Computed values

## rock-salt PbTe (Fm-3m), (110) surface, 6.8 Å film
r²SCAN+rVV10 results
conduction band minimum below the vacuum level: 4.48 eV
expt.: PbTe (cubic, Fm-3m): electron affinity = 4.6 eV (298 K)

## KRhSe2 (P-3m1), (10-10) surface plane, 16.5 Å thick film
LAK results
conduction band minimum below the vacuum level: 2.50 eV

## Ag3BrI2 (Imm2), (010) surface plane, 13.5 Å thick film
r2SCAN results
conduction band minimum below the vacuum level: 4.10 eV

## LaRu2AlO6 (Pmn21), (010) surface plane, 11.1 Å thick film
HSE06 results
remark: doubtful
conduction band minimum below the vacuum level: 3.45 eV